Simulation summary

Ag₂Cs₂Se₄Ti [P4₂/mcm]
functional: HSE06 hybrid DFT
calculated smallest direct gap: 2.571 eV